{"compound": "(110) tetragonal Ir5W4Mg surface", "space_group": "P4/mmm", "system": "5.9 Å thick", "method": "vdW-DF2", "work function [eV]": 4.35}
{"compound": "AgAuTa", "system": "(110) film, ~8 Å thick, outermost Ag replaced by Mg", "method": "HSE06", "work function [eV]": 4.33}
{"compound": "(10-11) rhombohedral Sn3Pt2 surface", "space_group": "R-3c", "system": "8.3 Å thick", "method": "r2SCAN", "work function [eV]": 4.42}
{"compound": "(10-10) rhombohedral BiCuS2 surface", "space_group": "R-3m", "system": "10.8 Å thick", "method": "r2SCAN", "work function [eV]": 5.40}
{"compound": "(110) tetragonal RuWTa4 surface", "space_group": "P4/mmm", "system": "4.5 Å thick", "method": "MS-B86bl", "work function [eV]": 4.35}
{"compound": "(101) tetragonal Au4VHf surface", "space_group": "P4/mmm", "system": "12.8 Å thick", "method": "r2SCAN", "work function [eV]": 4.82}
{"compound": "(010) orthorhombic NaO3 surface", "space_group": "Imm2", "system": "13.5 Å thick", "method": "HSE06", "work function [eV]": 5.77}
{"compound": "(110) tetragonal Ni4Cr surface", "space_group": "I4/m", "system": "11.7 Å thick", "method": "HLE17", "work function [eV]": 4.87}
{"compound": "(110) tetragonal TiTe4 surface", "space_group": "P4/mcc", "system": "13.7 Å thick", "method": "r2SCAN", "work function [eV]": 4.48}
{"compound": "(010) orthorhombic PdIrGe2 surface", "space_group": "Pmn21", "system": "11.1 Å thick", "method": "HSE06", "work function [eV]": 4.66}
{"compound": "(100) orthorhombic AgPS surface", "space_group": "Pnma", "system": "11.8 Å thick", "method": "PBEsol", "work function [eV]": 4.58}
{"compound": "(100) tetragonal Sn3In surface", "space_group": "I4/mmm", "system": "4.7 Å thick", "method": "v2-sregTM", "remark": "doubtful", "work function [eV]": 4.45}